surface of dried amorphous SiO2, with exposed Si atoms under strain and 1.4 free OH per square nanometre, C atom (bonded to 3 H and O; one of 3 alike) of intact adsorbed Si(nPr)(OMe)3, adsorbed at a surface density of 0.69 × 10¹⁴ per cm² by r2SCAN+rVV10 (remark: one small patch, and a learned potential made the glass; the surface is metastable, as it has a lower form) → interatomic distance between bonded C and H atoms 1.09 Å, interatomic distance between bonded C and O atoms 1.44 Å, height relative to the topmost heavy atom of the surface before adsorption 0.9 Å
gaseous diethyl sulfide (Et2S), C atom (bonded to 3 H and C; one of 2 alike), molecule in vacuo by r2SCAN+rVV10 → interatomic distance between bonded C and H atoms 1.09 Å, carbon–carbon bond length 1.52 Å